First-principles data

compound & space group & system & functional & result \\
\hline
alpha-aluminum(III) oxide & R$\bar{3}$c, #167 & ($\mathrm{Cl_{O}}$–$\mathrm{H_{i}}$) defect complex & r2SCAN meta-GGA & E$_{bind}$ ($\mathrm{Cl_{O}}^{•}$ + $\mathrm{H_{i}}^{•}$ → ($\mathrm{Cl_{O}}$–$\mathrm{H_{i}}$)$^{••}$, positive if bound) 0.23 eV; E$_{bind}$ ($\mathrm{Cl_{O}}^{•}$ + $\mathrm{H_{i}}$′ → ($\mathrm{Cl_{O}}$–$\mathrm{H_{i}}$)$^{×}$, positive if bound) 0.85 eV \\
4H-carborundum & - & ($\mathrm{Mg_{Si}}$–$\mathrm{P_{C}}$) defect complex & HSE06 hybrid DFT & E$_{bind}$ (p-type limit, E$_F$ = E$_v$, positive if bound) 0.28 eV; E$_{bind}$ (E$_F$ = E$_v$ + E$_g$/2, positive if bound) 1.07 eV; E$_{bind}$ (n-type limit, E$_F$ = E$_c$, positive if bound) 1.07 eV; E$_{bind}$ (neutral pair from neutral constituents, positive if bound) 3.23 eV \\